Simulation summary

Q: What does MEAM (force field) give for tetragonal Nb5Fe (#123) (+0.8% equibiaxial strain in (001))?
A: The frequency of the lowest Γ-point optical mode (negative values denote imaginary frequencies) is 61.78 cm^-1.

Q: What does DFT (r2SCAN) give for orthorhombic Sr2CuO3 (distrontium copper trioxide) (#71) (under uniaxial strain of -2% in the [001] direction)?
A: The frequency of the lowest Γ-point optical mode (negative values denote imaginary frequencies) is 123.6 cm^-1.

Q: What does DFT (r2SCAN) give for cubic AuAl (#198)?
A: The frequency of the lowest Γ-point optical mode (negative values denote imaginary frequencies) is 46.12 cm^-1.

Q: What does SevenNet-0 (machine-learned potential) give for La3As2Se (Immm) (on the lattice of La3As2S)?
A: The frequency of the lowest Γ-point optical mode (negative values denote imaginary frequencies) is 65.37 cm^-1.

Task: estimate the vdW-DF3-opt2 result for F (Fmmm) (at 2 GPa).
Answer: frequency of the lowest Γ-point optical mode (negative values denote imaginary frequencies) -63.58 cm^-1

Task: estimate the SevenNet-0 (machine-learned potential) result for rhombohedral Al5P3AsSb (#160).
Answer: frequency of the lowest Γ-point optical mode (negative values denote imaginary frequencies) 39.39 cm^-1

Task: estimate the DFT (PBEsol) result for rhombohedral La6MoO12 (#148) (under 2 GPa pressure).
Answer: frequency of the lowest Γ-point optical mode (negative values denote imaginary frequencies) 85.99 cm^-1, average electronic part of the relative permittivity 5.078, directionally averaged long-wavelength refractive index 2.253 and ne − no -0.080

Task: estimate the PET-OMat-S (machine-learned potential) result for tetragonal ScAgAu (#107).
Answer: frequency of the lowest Γ-point optical mode (negative values denote imaginary frequencies) 103.4 cm^-1

Task: estimate the hybrid DFT (HSE06) result for rutile SnO2 (P42/mnm) (+1.2% shear strain between [001] and [110]).
Answer: frequency of the lowest Γ-point optical mode (negative values denote imaginary frequencies) 129.6 cm^-1

Q: What does PET-OMAD-S (machine-learned potential) give for hexagonal VCoGe (#194) (-0.8% equibiaxial strain in (0001))?
A: The frequency of the lowest Γ-point optical mode (negative values denote imaginary frequencies) is 100.3 cm^-1.

Q: What does DFT (PBEsol) give for Ca2AgIn (P4/mmm)?
A: The frequency of the lowest Γ-point optical mode (negative values denote imaginary frequencies) is 19.17 cm^-1.

Q: What does DFT (PBEsol) give for tetragonal Ca4PbTe5 (#139) (under 2 GPa pressure)?
A: The frequency of the lowest Γ-point optical mode (negative values denote imaginary frequencies) is 26.06 cm^-1.

Task: estimate the HSEsol result for A15 V3As (Pm-3n).
Answer: frequency of the lowest Γ-point optical mode (negative values denote imaginary frequencies) 151.9 cm^-1

Task: estimate the hybrid DFT (HSE06) result for LaAlSn (P-6m2).
Answer: frequency of the lowest Γ-point optical mode (negative values denote imaginary frequencies) -65.85 cm^-1

Q: What does DFT (r2SCAN) give for tetragonal CuAuZnSnSe4 (#82)?
A: The frequency of the lowest Γ-point optical mode (negative values denote imaginary frequencies) is 14.69 cm^-1.

Q: What does PET-MAD-S 1.6 (machine-learned potential) give for CsAgI2 (P4/nmm)?
A: The frequency of the lowest Γ-point optical mode (negative values denote imaginary frequencies) is 19.45 cm^-1.

Task: estimate the PET-MAD-S 1.6 (machine-learned potential) result for chalcopyrite CuInS2 (I-42d) (-2% biaxial strain in the (100) plane).
Answer: frequency of the lowest Γ-point optical mode (negative values denote imaginary frequencies) 62.10 cm^-1

Q: What does DFT (r2SCAN) give for tetragonal AgInSiSe4 (#82)?
A: The frequency of the lowest Γ-point optical mode (negative values denote imaginary frequencies) is 45.38 cm^-1, the average electronic part of the relative permittivity is 6.915 and the directionally averaged long-wavelength refractive index is 2.630.

Task: estimate the DFT (r2SCAN) result for cubic Nb4Rh4Sn3Sb (#215) (+0.5% equibiaxial strain in (111)).
Answer: frequency of the lowest Γ-point optical mode (negative values denote imaginary frequencies) 72.20 cm^-1

Q: What does vdW-DF3-opt2 give for orthorhombic Ca2CdO3 (#71)?
A: The frequency of the lowest Γ-point optical mode (negative values denote imaginary frequencies) is -192.8 cm^-1.

Q: What does DFT (PBEsol) give for tetragonal Mg2ZnN2 (#139)?
A: The frequency of the lowest Γ-point optical mode (negative values denote imaginary frequencies) is 162.8 cm^-1, the lattice thermal conductivity (κxx + κyy + κzz)/3 at room temperature is 16.68 W/mK, the in-plane (⊥ c) lattice thermal conductivity at room temperature is 15.49 W/mK, the κph ∥ c at room temperature is 19.05 W/mK and the isotropic average of the lattice thermal conductivity tensor at room temperature in the absence of isotopic disorder is 17.79 W/mK.

Q: What does DFT (PBEsol) give for tetragonal MgGa2SiN4 (#121) (under 3 GPa pressure)?
A: The frequency of the lowest Γ-point optical mode (negative values denote imaginary frequencies) is 206.8 cm^-1, the average electronic part of the relative permittivity is 5.144, the directionally averaged long-wavelength refractive index is 2.268 and the ne − no is 0.021.

Q: What does PET-OMAD-S (machine-learned potential) give for MgSeO4 (I-4)?
A: The frequency of the lowest Γ-point optical mode (negative values denote imaginary frequencies) is 103.4 cm^-1.

Q: What does DFT (r2SCAN) give for VCo3Se4 (P-43m)?
A: The frequency of the lowest Γ-point optical mode (negative values denote imaginary frequencies) is 87.95 cm^-1.

Task: estimate the PET-OMat-S (machine-learned potential) result for orthorhombic Mn2InP2 (#65) (cell parameters taken from Mn2InB2).
Answer: frequency of the lowest Γ-point optical mode (negative values denote imaginary frequencies) -171.7 cm^-1

Q: What does MACE-MPA-0 (machine-learned potential) give for Hf3InN (Pm-3m) (on the lattice of Ti3InN)?
A: The frequency of the lowest Γ-point optical mode (negative values denote imaginary frequencies) is 134.6 cm^-1.

Q: What does MACE-MPA-0 (machine-learned potential) give for rhombohedral Mg3ZnSTe3 (#160) (cell parameters taken from Cd3ZnSTe3)?
A: The frequency of the lowest Γ-point optical mode (negative values denote imaginary frequencies) is 33.72 cm^-1.

Task: estimate the hybrid DFT (HSE06) result for cubic Li3Tl (#225) (under 1.5 GPa pressure).
Answer: frequency of the lowest Γ-point optical mode (negative values denote imaginary frequencies) 199.6 cm^-1

Q: What does DFT (r2SCAN) give for monoclinic Cu2GeO3 (#9)?
A: The frequency of the lowest Γ-point optical mode (negative values denote imaginary frequencies) is 61.13 cm^-1.

Q: What does DFT (r2SCAN) give for Li2ZnGeS2Se2 (C2)?
A: The frequency of the lowest Γ-point optical mode (negative values denote imaginary frequencies) is 85.59 cm^-1, the average electronic part of the relative permittivity is 5.139 and the directionally averaged long-wavelength refractive index is 2.267.

Q: What does DFT (PBEsol) give for orthorhombic Ag2Se (disilver selenide) (#63)?
A: The frequency of the lowest Γ-point optical mode (negative values denote imaginary frequencies) is 22.32 cm^-1.

Q: What does hybrid DFT (HSE06) give for tetragonal YFe2SiP (#107)?
A: The frequency of the lowest Γ-point optical mode (negative values denote imaginary frequencies) is 182.1 cm^-1.